First-principles data

r²SCAN with semicore states predicts that an O atom (bonded to 4 In at 2.12 to 2.20 Å) in amorphous multicomponent oxide with In, Ga and Zn cations in a mole ratio of 10:1:1 (defect-free quenched configuration #7) (remark: such values missed their lab check; a learned potential made the glass; the sign means little, as η is near 1) has a ¹⁷O NMR quadrupolar coupling parameter C_Q of 1.62 MHz.

r²SCAN with semicore states predicts that an O atom (bonded to 2 Ga and 1 Zn at 1.83 to 1.99 Å) in amorphous oxide of Ga and Zn in the atomic ratio 5:1 (defect-free quenched configuration #6) (remark: such values missed their lab check; a learned potential made the glass) has a ¹⁷O NMR quadrupolar coupling parameter C_Q of 4.97 MHz.

LAK on r²SCAN geometries gives an O atom (bonded to 3 Ga at 1.85 to 2.09 Å) (the lower in coupling of 2 such) in amorphous In-Ga-Zn oxide (In:Ga:Zn = 1:4:1) (defect-free, quenched sample 8) (remark: such values missed their lab check; a learned potential made the glass) a ¹⁷O NMR quadrupolar coupling parameter C_Q of 3.71 MHz.

r2SCAN meta-GGA gives an O atom (bonded to 1 In, 1 Ga and 2 Zn; 3.68 Å from the defect) at an O vacancy holding one H (charge -1; as H on metal; the missing O was bonded to 1 In, 1 Ga and 2 Zn; nearest metals Zn at 1.3 Å, Ga at 1.9 Å, Zn at 1.9 Å, In at 2.6 Å and Ga at 3.2 Å) in amorphous InGaZnO4 (cooled at 3 K/ps) (remark: such values missed their lab check; a learned potential made the glass; it may ionize in a larger cell; metals trap two of the electrons, and in HSE06 such forms are almost never as stable as charge +1) a ¹⁷O NMR quadrupolar coupling parameter C_Q of -3.86 MHz and an electric-field-gradient (EFG) asymmetry η of 0.43.

HSE06 on r²SCAN geometries gives an O atom (bonded to 3 Ga; 2.29 Å from the defect) at interstitial H (charge -1; as H on metal; nearest metals Ga at 1.6 Å, Ga at 2.8 Å, Ga at 2.9 Å, Ga at 3.0 Å and Ga at 3.2 Å) in amorphous Ga2O3 (remark: such values missed their lab check; a learned potential made the glass; usually not the lowest form at this charge) a ¹⁷O NMR quadrupolar coupling parameter C_Q of 5.70 MHz.

r²SCAN with semicore states gives an O atom (bonded to 1 In and 2 Ga at 1.82 to 2.19 Å) in amorphous oxide of In and Ga in the atomic ratio 1:2 (defect-free quenched configuration #4) (remark: such values missed their lab check; a learned potential made the glass) a ¹⁷O NMR quadrupolar coupling parameter C_Q of 6.14 MHz.

LAK on r²SCAN geometries gives an O atom (bonded to 4 In; 2.87 Å from the defect) at an O vacancy holding two H (charge 0; as two H on metals; the missing O was bonded to 3 In; nearest metals In at 2.2 Å, In at 2.3 Å, In at 2.4 Å, In at 3.2 Å and In at 3.2 Å) in amorphous In2O3 (remark: such values missed their lab check; a learned potential made the glass) a ¹⁷O NMR quadrupolar coupling parameter C_Q of 1.49 MHz.

r2SCAN meta-GGA predicts that an O atom (bonded to 3 In; 1.83 Å from the defect) at interstitial H (charge +1; as a hydroxyl; nearest metals In at 2.5 Å, In at 2.5 Å, In at 2.6 Å, In at 2.9 Å and Ga at 3.0 Å) in amorphous oxide of In and Ga in the atomic ratio 2:1 (remark: such values missed their lab check; a learned potential made the glass) has a ¹⁷O NMR quadrupolar coupling parameter C_Q of 4.67 MHz and an electric-field-gradient (EFG) asymmetry η of 0.20.

r2SCAN meta-GGA gives an O atom (bonded to 1 In and 2 Ga; 2.77 Å from the defect) at an O vacancy (charge +2; the missing O was bonded to 1 In and 2 Ga; nearest metals Ga at 2.4 Å, In at 2.5 Å, Ga at 2.5 Å, Zn at 2.9 Å and Zn at 3.3 Å) in amorphous multicomponent oxide with In, Ga and Zn cations in a mole ratio of 1:3:2 (remark: such values missed their lab check; a learned potential made the glass) a ¹⁷O NMR quadrupolar coupling parameter C_Q of 5.97 MHz and an electric-field-gradient (EFG) asymmetry η of 0.25.

LAK on r²SCAN geometries gives an O atom (bonded to 1 In and 2 Ga at 1.91 to 2.26 Å) in amorphous multicomponent oxide with In, Ga and Zn cations in a mole ratio of 3:2:1 (defect-free quenched configuration #8) (remark: such values missed their lab check; a learned potential made the glass) a ¹⁷O NMR quadrupolar coupling parameter C_Q of 5.38 MHz.

r2SCAN meta-GGA predicts that an O atom (bonded to 1 In and 2 Ga; 3.63 Å from the defect) at interstitial H (charge +1; as a hydroxyl; nearest metals Ga at 2.4 Å, Ga at 2.5 Å, Ga at 3.2 Å, Ga at 3.2 Å and In at 3.5 Å) in amorphous In-Ga-Zn oxide (In:Ga:Zn = 2:3:1) (remark: such values missed their lab check; a learned potential made the glass; includes a lasting rearrangement of the glass) has a ¹⁷O NMR quadrupolar coupling parameter C_Q of 5.29 MHz and an electric-field-gradient (EFG) asymmetry η of 0.58.

HSE06 on r²SCAN geometries gives an O atom (bonded to 1 Ga and 2 Zn; to 2 Ga and 1 Zn without the defect; 3.95 Å from the defect) at an O vacancy (charge +2; the missing O was bonded to 3 Ga; nearest metals Ga at 1.7 Å, Ga at 1.9 Å, Ga at 2.5 Å, Ga at 3.3 Å and Zn at 3.3 Å) in amorphous oxide of Ga and Zn in the atomic ratio 2:1 (remark: such values missed their lab check; a learned potential made the glass; includes a lasting rearrangement of the glass) a ¹⁷O NMR quadrupolar coupling parameter C_Q of 5.85 MHz.

r2SCAN meta-GGA predicts that an O atom (bonded to 3 In; 3.16 Å from the defect) at an O vacancy (charge +2; the missing O was bonded to 3 In; nearest metals In at 2.3 Å, In at 2.5 Å, In at 3.0 Å, In at 3.6 Å and In at 3.7 Å) in amorphous oxide of In and Zn in the atomic ratio 5:1 (remark: such values missed their lab check; a learned potential made the glass; includes a lasting rearrangement of the glass) has a ¹⁷O NMR quadrupolar coupling parameter C_Q of 5.20 MHz and an electric-field-gradient (EFG) asymmetry η of 0.36.

HSE06 on r²SCAN geometries predicts that an O atom (bonded to 2 In and 2 Zn; 3.86 Å from the defect) at interstitial H (charge +1; as a hydroxyl; nearest metals Zn at 2.4 Å, In at 2.6 Å, In at 2.8 Å, In at 2.9 Å and In at 3.0 Å) in amorphous In-Zn oxide (In:Zn = 2:1) (remark: such values missed their lab check; a learned potential made the glass; the structure isn't a minimum in HSE06; the sign means little, as η is near 1) has a ¹⁷O NMR quadrupolar coupling parameter C_Q of 2.49 MHz.

LAK on r²SCAN geometries predicts that an O atom (bonded to 1 In and 3 Zn at 1.94 to 2.17 Å) in amorphous In-Zn oxide (In:Zn = 1:5) (defect-free, quenched sample 5) (remark: such values missed their lab check; a learned potential made the glass) has a ¹⁷O NMR quadrupolar coupling parameter C_Q of 1.87 MHz.

r2SCAN meta-GGA predicts that an O atom (bonded to 2 In and 1 Ga; 3.44 Å from the defect) at interstitial H (charge +1; as a hydroxyl; nearest metals Zn at 2.4 Å, Zn at 2.5 Å, Zn at 2.7 Å, Zn at 2.8 Å and Ga at 3.1 Å) in amorphous multicomponent oxide with In, Ga and Zn cations in a mole ratio of 3:1:2 (remark: such values missed their lab check; a learned potential made the glass) has a ¹⁷O NMR quadrupolar coupling parameter C_Q of 3.38 MHz and an electric-field-gradient (EFG) asymmetry η of 0.38.

r2SCAN meta-GGA gives an O atom (bonded to 3 In; 3.69 Å from the defect) at an O vacancy (charge 0; the missing O was bonded to 2 In and 2 Zn; nearest metals Zn at 1.5 Å, In at 1.9 Å, In at 2.3 Å, Zn at 2.3 Å and Zn at 3.5 Å) in amorphous multicomponent oxide with In, Ga and Zn cations in a mole ratio of 3:1:1 (remark: such values missed their lab check; a learned potential made the glass; it may ionize in a larger cell) a ¹⁷O NMR quadrupolar coupling parameter C_Q of 5.17 MHz and an electric-field-gradient (EFG) asymmetry η of 0.24.

HSE06 on r²SCAN geometries predicts that an O atom (bonded to 4 Zn; to 1 In and 3 Zn without the defect; 2.65 Å from the defect) at an O vacancy holding one H (charge -1; as H on metal; the missing O was bonded to 4 Zn; nearest metals Zn at 1.7 Å, Zn at 1.8 Å, Zn at 2.3 Å, Zn at 3.2 Å and Zn at 3.4 Å) in amorphous oxide of In and Zn in the atomic ratio 1:2 (remark: such values missed their lab check; a learned potential made the glass; it may ionize in a larger cell; metals trap two of the electrons, and in HSE06 such forms are almost never as stable as charge +1; includes a lasting rearrangement of the glass) has a ¹⁷O NMR quadrupolar coupling parameter C_Q of 2.73 MHz.

LAK on r²SCAN geometries gives an O atom (bonded to 1 In and 2 Ga; 2.78 Å from the defect) at an O vacancy (charge +2; the missing O was bonded to 2 Ga and 1 Zn; nearest metals Zn at 2.1 Å, Ga at 2.3 Å, Ga at 2.9 Å, Ga at 3.0 Å and Zn at 3.7 Å) in amorphous multicomponent oxide with In, Ga and Zn cations in a mole ratio of 1:2:1 (remark: such values missed their lab check; a learned potential made the glass) a ¹⁷O NMR quadrupolar coupling parameter C_Q of 3.79 MHz.

LAK on r²SCAN geometries gives an O atom (bonded to 1 In, 1 Ga and 1 Zn at 1.84 to 2.20 Å) in amorphous multicomponent oxide with In, Ga and Zn cations in a mole ratio of 1:1:4 (defect-free quenched configuration #6) (remark: such values missed their lab check; a learned potential made the glass) a ¹⁷O NMR quadrupolar coupling parameter C_Q of 3.42 MHz.

HSE06 on r²SCAN geometries gives an O atom (bonded to 2 Ga and 1 Zn; 4.00 Å from the defect) at interstitial H (charge -1; as a hydroxyl; nearest metals Zn at 2.4 Å, Ga at 2.4 Å, Zn at 2.4 Å, Zn at 2.6 Å and Ga at 3.2 Å) in amorphous oxide of Ga and Zn in the atomic ratio 1:1 (remark: such values missed their lab check; a learned potential made the glass; metals trap two of the electrons; includes a lasting rearrangement of the glass) a ¹⁷O NMR quadrupolar coupling parameter C_Q of 5.85 MHz.

r2SCAN meta-GGA gives an O atom (bonded to 4 Zn; 3.24 Å from the defect) at interstitial H (charge -1; as H on metal; nearest metals Zn at 1.6 Å, In at 1.9 Å, In at 3.1 Å, In at 3.3 Å and Zn at 3.5 Å) in amorphous In-Ga-Zn oxide (In:Ga:Zn = 2:1:3) (remark: such values missed their lab check; a learned potential made the glass; usually not the lowest form at this charge) a ¹⁷O NMR quadrupolar coupling parameter C_Q of -1.15 MHz and an electric-field-gradient (EFG) asymmetry η of 0.88.

HSE06 on r²SCAN geometries predicts that an O atom (bonded to 3 In and 1 Zn; 3.65 Å from the defect) at interstitial H (charge -1; as H on metal; nearest metals Zn at 1.7 Å, Zn at 1.9 Å, In at 2.3 Å, Ga at 2.4 Å and Zn at 3.1 Å) in amorphous multicomponent oxide with In, Ga and Zn cations in a mole ratio of 5:1:3 (remark: such values missed their lab check; a learned potential made the glass; usually not the lowest form at this charge; the sign means little, as η is near 1) has a ¹⁷O NMR quadrupolar coupling parameter C_Q of 2.17 MHz.

r²SCAN with semicore states predicts that an O atom (bonded to 2 Ga and 1 Zn at 1.84 to 2.01 Å) in amorphous multicomponent oxide with In, Ga and Zn cations in a mole ratio of 1:3:6 (defect-free quenched configuration #8) (remark: such values missed their lab check; a learned potential made the glass) has a ¹⁷O NMR quadrupolar coupling parameter C_Q of 5.16 MHz.

LAK on r²SCAN geometries predicts that an O atom (bonded to 1 In and 2 Ga; 1.62 Å from the defect) at interstitial H (charge -1; as a hydroxyl; nearest metals Ga at 2.2 Å, Ga at 2.4 Å, In at 2.7 Å, In at 3.0 Å and Ga at 3.2 Å) in amorphous In-Ga oxide (In:Ga = 1:5) (remark: such values missed their lab check; a learned potential made the glass; metals trap two of the electrons, and in HSE06 such forms are almost never as stable as charge +1; includes a lasting rearrangement of the glass) has a ¹⁷O NMR quadrupolar coupling parameter C_Q of 3.47 MHz.

r2SCAN meta-GGA predicts that an O atom (bonded to 1 In and 3 Zn; 2.93 Å from the defect) at an O vacancy holding two H (charge +2; as one H on metal and a hydroxyl; the missing O was bonded to 4 Zn; nearest metals Zn at 1.9 Å, Zn at 1.9 Å, Zn at 2.1 Å, Zn at 3.2 Å and Zn at 3.4 Å) in amorphous oxide of In and Zn in the atomic ratio 1:3 (remark: such values missed their lab check; a learned potential made the glass; the sign means little, as η is near 1) has a ¹⁷O NMR quadrupolar coupling parameter C_Q of 2.20 MHz and an electric-field-gradient (EFG) asymmetry η of 0.93.

r2SCAN meta-GGA predicts that an O atom (bonded to 2 In and 1 Ga; 3.06 Å from the defect) at interstitial H (charge +1; as a hydroxyl; nearest metals Ga at 2.2 Å, In at 2.6 Å, In at 3.0 Å, Ga at 3.1 Å and In at 3.2 Å) in amorphous oxide of In and Ga in the atomic ratio 3:1 (remark: such values missed their lab check; a learned potential made the glass) has a ¹⁷O NMR quadrupolar coupling parameter C_Q of 5.39 MHz and an electric-field-gradient (EFG) asymmetry η of 0.35.

r2SCAN meta-GGA gives an O atom (bonded to 4 Zn; 3.08 Å from the defect) at an O vacancy (charge 0; the missing O was bonded to 1 Ga and 3 Zn; nearest metals Zn at 1.5 Å, Zn at 1.6 Å, Zn at 1.6 Å, Ga at 2.6 Å and Zn at 3.2 Å) in amorphous oxide of Ga and Zn in the atomic ratio 1:5 (remark: such values missed their lab check; a learned potential made the glass) a ¹⁷O NMR quadrupolar coupling parameter C_Q of -1.85 MHz and an electric-field-gradient (EFG) asymmetry η of 0.76.

r2SCAN meta-GGA gives an O atom (bonded to 2 In and 1 Ga; 3.24 Å from the defect) (the lower in coupling of 2 such) at an O vacancy (charge +2; the missing O was bonded to 1 In and 2 Ga; nearest metals In at 2.4 Å, Ga at 2.9 Å, In at 3.3 Å, Ga at 3.4 Å and Ga at 3.5 Å) in amorphous oxide of In and Ga in the atomic ratio 1:1 (remark: such values missed their lab check; a learned potential made the glass; includes a lasting rearrangement of the glass) a ¹⁷O NMR quadrupolar coupling parameter C_Q of 5.57 MHz and an electric-field-gradient (EFG) asymmetry η of 0.53.

LAK on r²SCAN geometries predicts that an O atom (bonded to 2 Ga and 2 Zn; 3.83 Å from the defect) at an O vacancy (charge +2; the missing O was bonded to 1 Ga and 2 Zn; nearest metals Zn at 1.7 Å, Ga at 2.6 Å, Zn at 3.1 Å, Zn at 3.2 Å and Ga at 3.3 Å) in amorphous oxide of Ga and Zn in the atomic ratio 1:2 (remark: such values missed their lab check; a learned potential made the glass) has a ¹⁷O NMR quadrupolar coupling parameter C_Q of -3.75 MHz.